Calculated properties

At the transition-state theory on r²SCAN+rVV10 level, the reaction Ge-Se + H2S → Ge-SH + H-Se of one molecule with one Ge-Se bond in non-crystalline GeSe2 (single 2.44 Å bond picked for low TS energy, attacked Ge 2-fold coordinated by Se, leaving Se 2-fold coordinated by Ge, bond angle at that Se 94°) (remark: not checked against measurements; a learned potential made the glass; may be several orders of magnitude too high; the attacked bond doesn't fully break; no tunnelling or back reaction) shows a log10 of the first-order rate constant in s⁻¹ at 25 °C for a molecule adjacent to the bond of 5.2 and a lg r at 25 °C (reaction frequency r per bond in s⁻¹, gas uptake equilibrated at 1 bar) of -1.6.

According to ωB97M-V/C-PCM//B3LYP-D4, oxidative attack by H2O2 on the Si–H bond of SiH(OH)2-H in water (3 further explicit waters, etchant at 1 mol/L, a second alternative to the lowest path found, multistep oxidation) (remark: this method missed its lab check; probably too high, as this functional overestimates saddles with a long O-O bond) has an effective activation Gibbs energy at 25 °C (maximum rise above the lowest preceding minimum, reactants included) of 132.7 kJ/mol.

According to RPBE//r²SCAN+rVV10, the reaction GeH3* → GeH2* + H* (decomposition of an adsorbed fragment; the group's H moves to a surface Ge atom that is three or more bonds from its site) at the two atoms of one dimer (Ge-GeH3 and Ge-H) on (001)-(2×1) surface of Ge, clean away from the reaction site (surface supercell of 2.56 nm²) (remark: not checked against measurements) has a reaction energy of 0.71 eV and a reaction energy for forming the product at the most favorable site found of -0.15 eV.

At the ωB97X-D3(BJ) level, the activated complex in the gas-phase protolytic reaction between Ta(CH3O)3F2 and CH3OH that yields Ta(CH3O)4F and HF (S = 0 pathway) shows an absolute value of the imaginary frequency of 69 cm^-1 and a Hirshfeld charge of the first reactant fragment of 0.00 e.

According to r²SCAN-D4//ωB97X-D3(BJ), the gas-phase protolysis SiH2I2 + H2O2 → SiHI2OOH + H2 has a heat of reaction ΔH at 298 K of -87.2 kJ/mol.

At the harmonic transition-state theory on rev-vdW-DF2 level, the reaction MoOCl4* + Al* → MoOCl3* + AlCl* on Mo(110) precovered with 14.3 Al per nm² (1.12 nm² cell) (remark: this method missed its lab check on clean surfaces' barriers; it may split as it lands; only an estimate, as no saddle converged; may be too fast, as any rise to the separated fragments isn't counted) shows a log10 of the forward rate coefficient in s⁻¹ per surface site at 200 °C, for unit coverages of the reactants of 6.1, a log10 of the forward rate coefficient in s⁻¹ per surface site at 300 °C, for unit coverages of the reactants of 7.4 and a log10 of the forward rate coefficient in s⁻¹ per surface site at 400 °C, for unit coverages of the reactants of 8.3.

According to r²SCAN+rVV10, wurtzite ZnO containing 8.33 at.% cadmium relative to total cations ((0001) film, equibiaxial strain -3%, one SQS realization (Zn44Cd4O48), lowest unconstrained path found for polarization switching in 48 f.u.) has a volume per cation at the transition state of 23.96 Å^3, an axial ratio c/a at the transition state of 1.755 and a calculated band gap (at the transition state) of 0.95 eV.

At the HSE06 level, a substitutional Zn impurity at the Al site paired with a substitutional Ge impurity at the Al site (ZnAl–GeAl) in AlN (charge -1, spin 1/2, about C1 symmetry, nucleus: Al with 4 N at 1.84 to 1.90 Å, 3.21 Å from the atom with the most spin) (remark: this charge is never the stable one; the isotropic part lacks core polarization) shows a ²⁷Al isotropic hyperfine coupling constant of 22.5 MHz and a ²⁷Al dipolar hyperfine coupling b (A∥ = a_iso + 2b) of 2.14 MHz.

At the r2SCAN level, interstitial He at the C-core 90° Lomer dislocation in SiC [#216] (Burgers vector 1/2⟨110⟩, line along ⟨110⟩, glide plane (001), core structure: 5/7 ring, one defect per 12.3 Å of line) (remark: this method missed its lab check in Si; the crystal between the cell's cores is strongly sheared) shows an Eb to the dislocation (Eb > 0 attractive), EF − E_VBM = 0.34 eV of 1.50 eV and an Eb to the dislocation (Eb > 0 attractive), EF − E_VBM = 1.66 eV of 1.50 eV.

According to transition-state theory with Eckart tunneling on CCSD(T)//ωB97X-D3(BJ), the reaction VOCl3(g) + SiH3N(CH3)2(g) → VO(N(CH3)2)Cl2(g) + SiH3Cl(g) (remark: not checked against measurements; its basis overbinds saddles with such heavy atoms, so the barrier is probably too low) has a common logarithm of the high-pressure limiting rate coefficient in cm³ molecule⁻¹ s⁻¹ at 100 °C of -18.9, a common logarithm of the high-pressure limiting rate coefficient in cm³ molecule⁻¹ s⁻¹ at 200 °C of -18.3, a common logarithm of the high-pressure limiting rate coefficient in cm³ molecule⁻¹ s⁻¹ at 300 °C of -17.9 and a common logarithm of the high-pressure limiting rate coefficient in cm³ molecule⁻¹ s⁻¹ at 400 °C of -17.6.

At the RPBE//rev-vdW-DF2 level, the reaction RuCl2(CO)3* → RuCl(CO)3* + Cl* on Ru(0001) precovered with 13.8 Al per nm² (1.02 nm² cell) (remark: an adsorbed state may be short-lived; it may split as it lands) shows an Ea from the adsorbed reactant of 0.06 eV.

At the HSE06 level, an O-site vacancy paired with a Si-on-Hf antisite (VO–SiHf) in zircon-type HfSiO4 (charge -1, spin 1/2, about C1 symmetry, nucleus: Hf with 7 O at 2.06 to 2.32 Å, 3.92 Å from the atom with the most spin) (remark: the isotropic part lacks core polarization) shows a ¹⁷⁷Hf principal hyperfine coupling constant (smallest in magnitude) of 1.11 MHz, a hafnium-177 hyperfine interaction tensor eigenvalue with the middle absolute value of 1.59 MHz and a principal component of A(¹⁷⁷Hf) with the largest absolute value of 3.64 MHz.

According to HSE06+D3(BJ)//r²SCAN+rVV10, Au_2 cluster on monolayer MoTe2 (no reaction with the surface) (remark: the same calculation in r2SCAN+rVV10 missed its lab check) has a relative energy of the upright or heaped isomer with respect to the flat-lying isomer of 0.03 eV.

According to r²SCAN+rVV10, the Ag(001)/P4mm-PbTiO3(001)/Ag(001) junction in short circuit (film of 16 cation layers, bottom termination TiO2, top termination PbO, face-centred cubic Ag electrodes matched to the film lattice, ideal abrupt interfaces, single-domain, P directed away from the bottom interface, planes numbered from the bottom interface) (remark: not checked against measurements; the electrode is strained by up to 5.0%) has an out-of-plane polar cation–anion displacement in cation layer 13 of 0.28 Å, an out-of-plane polar cation–anion displacement in cation layer 14 of 0.37 Å, an out-of-plane polar cation–anion displacement in cation layer 15 of 0.28 Å and an out-of-plane polar cation–anion displacement in cation layer 16 of 0.38 Å.

At the rev-vdW-DF2 level, a supported Co_3 cluster on NH2- and NH-covered β-Si3N4(10-10) (4.5 and 4.5 per nm², respectively) (no reaction with the surface) (remark: the same calculation in r2SCAN+rVV10 missed its lab check; may include a change of the surface itself; an atom lies within the surface; the flat form isn't level) shows a relative energy of the upright or heaped isomer with respect to the flat-lying isomer of 0.10 eV.

At the PBEsol on r²SCAN geometries level, Si at an interstitial site (Si_i) in VN [#187] (remark: not checked against measurements) shows a solution energy of Si relative to bulk Si of 8.06 eV.

At the r2SCAN level, an O atom (bonded to 3 In and 1 Zn; 3.27 Å from the defect) at an O vacancy with one H 2.9 Å away (charge -1; as H on metal; the missing O was bonded to 2 In, 1 Ga and 1 Zn; the metals nearest to the vacant site are Ga at 1.6 Å, In at 1.9 Å, Zn at 2.3 Å, In at 2.3 Å and Zn at 3.0 Å) in amorphous oxide with a metal composition of In:Ga:Zn = 2:1:1 (remark: not checked against measurements; a learned potential made the glass; it may ionize in a larger cell; metals trap two of the electrons, and in HSE06 such forms are almost never as stable as charge +1; without the cell's charged background, about 0.2 eV higher per unit of positive charge; with the core hole its sign may differ) shows an initial-state O 1s core-level shift (CLS) from the mean O binding energy in the defect-free film of 0.06 eV and an initial-state oxygen 1s core-electron binding energy minus that of the same atom without the defect of -0.04 eV.

At the RPBE//rev-vdW-DF2 level, adsorbed atomic I on Si-terminated NiSi2(111) precovered with 8.7 × 10¹⁴ Cl atoms/cm² (A = 1.15 nm²) (remark: the same calculation in rev-vdW-DF2 missed its lab check on clean surfaces; the surface itself rearranges; the layer rearranges into a higher form than its reference, and a lower one may exist) shows an adsorption energy, with more negative values meaning stronger binding of -0.11 eV and a change in E_ads with respect to the pristine surface (positive = less strongly bound) of 1.96 eV.

At the r²SCAN on r²SCAN+rVV10 geometries level, a Cl atom (bonded to 2 Zr of the surface) of reacted SiMe3Cl (split into C3H9Si (on O) and Cl (on Zr)) on pristine (001) facet of m-ZrO2 (surface coverage 0.93 nm⁻²) (remark: the surface is metastable, as it has a lower form; other products may be lower) shows a Bader charge on Cl in the ground state of -0.70 e, a Bader atomic charge q(Cl) in the core-hole final state, hole charge counted of 0.03 e and a core-hole-induced increase in the adsorbate's Bader electron count (overestimates CT) of 0.23.

According to r2SCAN, an O atom (bonded to 2 In and 1 Ga; 3.18 Å from the defect) at an O vacancy holding one H (charge +1; as H on metal; the missing O was bonded to 1 In and 2 Ga; nearest metals Ga at 1.7 Å, In at 2.2 Å, Ga at 2.4 Å, In at 3.2 Å and Ga at 3.6 Å) in amorphous indium-gallium oxide (1:2 In:Ga) (remark: such values missed their lab check; a learned potential made the glass) has a ¹⁷O quadrupolar coupling constant C_Q of 5.27 MHz and a ηQ of 0.28.

According to RPBE, an adsorbed silver cluster of 6 atoms on clean RuO2(110) (most stable structure located, not reacted with the substrate) (remark: the same calculation in r2SCAN+rVV10 missed its lab check; the slab's magnetism may be an artefact) has an average adatom–adatom binding energy per atom of the cluster, isolated-adatom reference (positive = attractive) of 0.59 eV, a binding energy of one atom to the rest of the adsorbed cluster, relative to an isolated adatom (positive if bound) of 0.63 eV, an energy per atom relative to the bulk metal of 0.42 eV, a cohesive energy per atom of the adsorbed cluster, including its bonding to the surface, vs. free atoms (positive = bound) of 1.60 eV, an E_4 + E_2 − EN (adsorbed clusters, N the total number of atoms) of 0.65 eV and an E_3 + E_3 − EN (adsorbed clusters, N the total number of atoms) of 0.22 eV.

According to r²SCAN molecular dynamics, a recoiling N atom in BN (hexagonal BN structure, bonded to 3 B, 192-atom cell at 0 K, at r2SCAN+rVV10's lattice, kicked about 3° off [-1010], 3° from pointing at a bonded neighbour, on a line that passes 0.1 Å from the B atom 1.4 Å ahead) has a highest kinetic energy reached by any atom except the primary knock-on atom after a recoil of 11.9 eV of 5.7 eV, a highest kinetic energy reached by any atom except the primary knock-on atom after a recoil of 17.2 eV of 9.2 eV, a highest kinetic energy reached by any atom except the primary knock-on atom after a recoil of 20.6 eV of 11.7 eV, a highest kinetic energy reached by any atom except the primary knock-on atom after a recoil of 24.8 eV of 14.6 eV, a highest kinetic energy reached by any atom except the primary knock-on atom after a recoil of 29.7 eV of 18.5 eV and a highest kinetic energy reached by any atom except the primary knock-on atom after a recoil of 35.7 eV of 23.0 eV.

At the PBEsol level, the band of the Si-O stretch of O bonded to Ir and Si (one mode per cell) at the reacting site after the step O-H* + Ir(MeCp)(chd) → O-Ir(chd)* + MeCpH (chd = 1,3-cyclohexadiene) on hydroxylated α-cristobalite SiO2(101) (single silanols, 4.9 OH/nm²) (simulation cell of 1.6 nm²) (remark: not checked against measurements; the product may have lower forms) shows a per-cell infrared absorption intensity for light polarized normal to the surface of 180 km/mol.

At the HSE06 on r²SCAN geometries level, an In atom (bonded to 4 O and 1 H; to 5 O without the defect; 2.03 Å from the defect) at an O vacancy holding one H (charge +1; as H on metal; the missing O was bonded to 2 In and 2 Zn; nearest metals Zn at 2.0 Å, Zn at 2.0 Å, In at 2.2 Å, In at 2.9 Å and Zn at 3.2 Å) in amorphous indium-zinc oxide (1:5 In:Zn) (remark: such values missed their lab check, which had only other elements; a learned potential made the glass) shows a ¹¹⁵In quadrupole coupling C_Q (eQV_zz/h) of -335 MHz.

At the ωB97M-V/SMD//B3LYP-D4 level, Si–O bond cleavage in SiF3-OSi(OH)3 (a cluster model of SiO2) by HF2⁻ in aqueous solution (4 extra explicit H2O, [etchant] = 1 M, associative pathway) (remark: this method missed its lab check) shows a G_rel of the reactant complex (RC) at 25 °C, with the infinitely separated reactants set to zero of 6.3 kJ/mol, a Gibbs free energy at 25 °C of adduct intermediate Int1 referenced to the infinitely separated reactants of -36.0 kJ/mol, a Gibbs free energy of TS2 (Si–F bond formation with H transfer) relative to the separated reactants at 25 °C of -14.5 kJ/mol, a G(INT2, adduct) − G(separated reactants) at 25 °C of -35.6 kJ/mol, a free energy of adduct intermediate IM3 with respect to the isolated reactants at 25 °C of -52.2 kJ/mol and a ΔG‡ of TS4 (Si–O bond scission) measured from the separated reactants at 25 °C of -33.1 kJ/mol.

According to RPBE//rev-vdW-DF2, SiH3N(CH3)2* dissociation to SiH2N(CH3)2* and H* on NiSi(010) with mixed Ni/Si termination (indexed with b < a < c) has an Ea from the adsorbed reactant of 0.08 eV and a transition-state energy relative to the gas-phase reactant of -0.33 eV.

According to r²SCAN on r²SCAN+rVV10 geometries, a free-standing (010) slab of polar orthorhombic (Pca21) Hf0.5Zr0.5O2 with 6 cation layers (polar axis c, Hf and Zr in alternate planes, 2×1 cell, bare, doped with 2 Y for Hf and 1 O vacancy per 53 Å² cell, dopants in the second cation layer) (remark: the same calculation in r2SCAN+rVV10 missed its lab check; includes a move of the O vacancy to the surface; includes a rearrangement of a face with the dopants in the middle) has an energy of segregation from the film centre (negative if exothermic) of 0.111 eV per Y.

At the harmonic transition-state theory on optB88-vdW//rev-vdW-DF2 level, the dissociation of adsorbed NH3 into adsorbed NH2 and H on Rh(211) with 1.7 preadsorbed Cp ligands per nm² (A = 1.78 nm²) (remark: the same calculation in rev-vdW-DF2 missed its lab check on clean surfaces' barriers; the search may have missed a lower arrangement of the layer; any barrier to entering the layer is left out) shows a base-10 logarithm of the reaction probability per incident gas molecule at 300 °C, if not blocked by the layer of -1.1.

According to r²SCAN+rVV10, the reaction O-H* + O-Ta(NMe2)4* → (O)2Ta(NMe2)3* + HNMe2 (later ligand exchange; following O-H* + Ta(NMe2)5 → O-Ta(NMe2)4* + HNMe2; the grafted Ta is bonded to two O and one OH of the surface) on hydroxylated HfO2(001) of the monoclinic phase, with 7.6 bridging OH groups per nm² (simulation cell of area 1.06 nm²) has a top of the slab's occupied states referenced to vacuum before the step of -4.79 eV, a vacuum-referenced LUMO level of the slab prior to the reaction of -1.82 eV and an outward dipole change Δμ per cell (TS − initial surface) of 0.01 e Å.

At the r2SCAN level, an O atom (bonded to 1 In and 2 Ga at 1.88 to 2.01 Å) in amorphous indium-gallium oxide (1:5 In:Ga) (quenched structure 7, no defects) (remark: such values missed their lab check; a learned potential made the glass) shows a ¹⁷O quadrupolar coupling constant C_Q of 5.08 MHz and a ηQ of 0.71.

According to r²SCAN-D4/SMD//B3LYP-D4 with no outer waters, the aqueous conversion of [WO2(C6H5O)(OH)2]⁻ (trigonal bipyramidal, singlet, ligand bound by 1 phenolic O) to [WO3(C6H5O)]⁻ (tetrahedral, singlet, ligand bound by 1 phenolic O) (balanced by liquid water; ligand, in any protonation state: phenolate) (remark: not checked against measurements) has a standard free energy change ΔG° at 25 °C of -0.6 kJ/mol.

According to PBE0-D3(BJ)//ωB97X-D3(BJ), the gas-phase conversion of GeCl(OH)3 to Ge(OH)4 via protonolysis by H2O with release of HCl has a heat of reaction ΔH at 298 K of 28.9 kJ/mol.